DFT results

| crystal | symmetry | system | theory | remark | result |
|---|---|---|---|---|---|
| diamond cubic Si | Fd-3m | interstitial Al, charge +2, Td symmetry, atom: the defect's Al, with 10 Si as neighbours | PBEsol at r2SCAN's lattice | - | ω_E (stiffest axis, all other atoms clamped, 64-site cell, 1 k-point) 274 1/cm |
| initially bare tetragonal SrTiO3(001), TiO2-ended, after replacing 5.0 O per nm² by 2 Cl each | - | removal of one surface atom as TiCl4(g), 1.21 nm² cell | RPBE//r2SCAN+rVV10 | not checked against measurements; a rebuilt layer, which a real surface needn't reach; an upper bound | E_removal (easiest site found, any ligands from the surface) 0.21 eV |